DFT results

bixbyite dysprosia, Cu in an interstitial position; DD-RSH-CAM (remark: a lower state may be missing; the carriers may be the host's own; less sure for a partly filled d or f shell; the host's gap may be too wide; this method missed its lab check); transition level ε(2+/3+) measured from the VBM: 0.58 eV; transition level ε(2+/3+) measured down from the CBM: 6.16 eV; transition level ε(+/2+) measured from the VBM: 3.02 eV; transition level ε(+/2+) measured down from the CBM: 3.72 eV; transition level ε(-/+) measured from the VBM: 5.84 eV; transition level ε(-/+) measured down from the CBM: 0.90 eV
Pt-site Co in free-standing 1T-PtS₂ single layer; dielectric-dependent range-separated hybrid r2SCAN (remark: a charge is only barely stable); stable charge state at midgap Fermi level: -1 e; maximum stable charge state: 1 e; most negative thermodynamically stable charge: -1 e
metathesis reaction SiH₂Cl₂ + AlI₃ → SiHCl₂I + AlHI₂ in the gas phase; transition-state theory with Eckart tunneling on r2SCAN-D4//ωB97X-D3(BJ) (remark: not checked against measurements); log10 rate constant (cm3 molecule-1 s-1, 100 °C, high-P limit): -25.3; log10 rate constant (cm3 molecule-1 s-1, 200 °C, high-P limit): -23.2; log10 rate constant (cm3 molecule-1 s-1, 300 °C, high-P limit): -21.9; log10 rate constant (cm3 molecule-1 s-1, 400 °C, high-P limit): -20.9
gas-phase reaction SrEt2 → SrHEt + C2H4; CCSD(T)//PBE0-D3(BJ) (remark: not checked against measurements); ΔrH(298 K): 91.2 kJ mol⁻¹